1. triclinic C₁₀H₁₀CrO₅S (P-1): r²SCAN+rVV10 field gradient Vzz (Cr) 1.41 ×10²¹ V/m², field gradient's asymmetry (Cr) 0.21, quadrupole coupling size (Cr) 5.12 MHz, highest NQR line (Cr) 2.58 MHz, field gradient Vzz (S) 15.5 ×10²¹ V/m², field gradient's asymmetry (S) 0.26
2. hexagonal Ag₃Ni₂O₄ (P6₃/mmc): DFT (r2SCAN) field gradient Vzz (Ni) -0.20 ×10²¹ V/m², field gradient's asymmetry (Ni) 0.00, quadrupole coupling size (Ni) 0.784 MHz, highest NQR line (Ni) 0.392 MHz
3. tetragonal LaCoCuGe₂ (I-4m2): DFT (r2SCAN) field gradient Vzz (Ge) 8.75 ×10²¹ V/m², field gradient's asymmetry (Ge) 0.21, quadrupole coupling size (Ge) 41.5 MHz, highest NQR line (Ge) 6.89 MHz
4. orthorhombic NbRhZn (Imm2): DFT (r2SCAN) field gradient Vzz (Nb) -0.42 ×10²¹ V/m², field gradient's asymmetry (Nb) 0.36, quadrupole coupling size (Nb) 3.26 MHz, highest NQR line (Nb) 0.538 MHz, field gradient Vzz (Rh) -4.46 ×10²¹ V/m², field gradient's asymmetry (Rh) 0.04